{"formula": "YSI", "case": "point defect Se_{S} in a sheet, 1 in every 12 substituted", "xc": "HSEsol", "CBM depth below vacuum [eV]": 3.61}
{"formula": "Cr3Ir", "sg": "#223", "case": "point defect W_{Ir}, 1 in every 8 substituted", "xc": "HSE06", "D(E) averaged from about 0.4 eV below to about 0.4 eV above EF [states/eV per atom]": 0.869}
{"formula": "CaNi2Ga(10-10) surface", "sg": "#194", "case": "thickness t = 10.6 Å", "xc": "LDA", "remark": "doubtful", "D(E) averaged from about 0.2 eV below to about 0.2 eV above EF [states/eV per atom]": 0.826}
{"formula": "Sc2NiPtPd2ZnCd", "sg": "#24", "xc": "SG4", "remark": "doubtful: it includes the strain energy of another functional's geometry", "mixing energy relative to Sc2Pt2Pd2ZnCd and Sc2Ni2Pd2ZnCd in the P-4m2 structure [meV/atom]": 4.092}
{"formula": "rocksalt lithium iodide(110) surface", "case": "thickness t = 4.2 Å", "xc": "sX-LDA", "calculated smallest direct gap [eV]": 4.377, "experimental value": "bulk LiI (NaCl structure, Fm-3m): band gap = 6.1 eV"}
{"formula": "Ce2Ru2Al", "case": "(010)-cut slab, around 10 angstroms thick, outermost cerium swapped out for lutetium", "xc": "GGA-PBEsol", "remark": "doubtful: the cells may differ in a second way, such as a distortion that only some of them made, so their differences needn't come from the stated change", "work function [eV]": 3.14}
{"formula": "Sn4Cd5PbSe2Te8", "sg": "#38", "xc": "r²SCAN", "density [g/cc]": 6.802, "mean nearest-neighbour distance [Å]": 2.939, "unit cell dimension a [Å]": 6.228, "length of lattice vector b [Å]": 6.230, "lattice constant c [Å]": 30.48, "mean separation ⟨d⟩ between lead and its 6 closest neighbors [Å]": 3.153}
{"formula": "SrAu4CuGa2(10-10) surface", "sg": "#166", "case": "thickness t = 3.8 Å", "xc": "r²SCAN", "remark": "doubtful", "work function [eV]": 4.23}
{"formula": "Na2AgSbBr6", "sg": "#146", "case": "point defect V_{Br}^0 (site 2 of 2), simulation box of 30 atoms", "xc": "mTASK", "total spin moment ms of the cell [Bohr magnetons]": 1, "largest on-site spin moment [Bohr magnetons]": 0.396}
{"formula": "cubic double perovskite strontium aluminum tantalate", "case": "point defect Lu_{Sr}, 1 in every 8 substituted", "xc": "HSE06", "calculated largest spacing between adjacent energy levels near the Fermi level [eV]": 5.061, "calculated occupied-unoccupied gap [eV]": 0.000}
{"formula": "Hf3RuPd2", "sg": "#123", "xc": "GGA-PBEsol", "compression modulus [GPa]": 178}
{"formula": "CaIrP", "sg": "#198", "xc": "GGA-PBEsol", "compression modulus [GPa]": 111}
{"formula": "Ca4Mg3", "sg": "R-3", "case": "(10-10) surface, 8.6 Å film", "xc": "PET-MAD-S 1.6 (machine-learned potential)", "specific surface energy [J/m2]": 0.62}
{"formula": "Mg4PtPdGe2(11-20) surface", "sg": "#187", "case": "thickness t = 6.6 Å", "xc": "r²SCAN", "mean nearest-neighbour distance [Å]": 2.624, "height difference between the highest and lowest nuclei in the film [Å]": 4.793, "separation of the closest pair of atoms [Å]": 2.422}
{"formula": "MgCuAs", "sg": "P3m1", "case": "(11-20) surface, 8.2 Å film", "xc": "HSE03", "calculated smallest direct gap [eV]": 0.577}
{"formula": "ordered Ga0.75Al0.25N(11-20) surface", "sg": "#160", "case": "thickness t = 6.3 Å", "xc": "HSEsol+SOC", "CBM depth below vacuum [eV]": 3.50}
{"formula": "ordered GaP0.5As0.5", "sg": "#123", "xc": "MACE-MPA-0 (machine-learned potential)", "single-crystal elastic constant C44 [GPa]": 29.71, "ν_VRH": 0.286, "polycrystalline longitudinal sound velocity [km/s]": 4.981, "shear sound speed (polycrystalline) [km/s]": 2.725, "Debye temperature (elastic) [K]": 346.5}
{"formula": "ordered Mg0.75Zn0.25SiN2", "sg": "#5", "xc": "evGW0@PBEsol", "calculated E_gap [eV]": 4.76}
{"formula": "Pd4AlGaS6", "sg": "P1", "xc": "HSE06", "remark": "doubtful: it includes the strain energy of another functional's geometry", "E_form [eV atom⁻¹]": -0.60}
{"formula": "ZnAl", "sg": "#129", "xc": "LDA", "remark": "doubtful: it includes the strain energy of another functional's geometry", "E_form [eV atom⁻¹]": 0.02}
{"formula": "HfGeO4", "sg": "P4/nbm", "xc": "HLE16", "lowest photon energy hν with α ≥ 10 μm⁻¹ [eV]": 4.397, "reflectance R at λ = 589 nm [%]": 13.04, "refractive index n (λ = 589 nm)": 2.130, "optical constant k at λ = 589 nm": 0.000, "refractive index n (λ = 193 nm)": 2.493, "optical constant k at λ = 193 nm": 0.740}
{"formula": "MnCo3(0001) surface", "sg": "#166", "case": "thickness t = 15.8 Å", "xc": "GGA-PBEsol", "remark": "doubtful: the cells may be in different spin or electronic states, so their differences needn't come from the stated change", "specific surface energy [J/m2]": 3.01}
{"formula": "TaWMo2Se8", "sg": "Cm", "xc": "GFN1-xTB (tight binding)", "D(E) averaged from about 0.4 eV below to about 0.4 eV above EF [states/eV per atom]": 0.401}
{"formula": "kullerudite (nickel diselenide)", "case": "(100) surface, thickness t = 4.8 Å", "xc": "GGA-PBEsol", "specific surface energy [J/m2]": 0.90}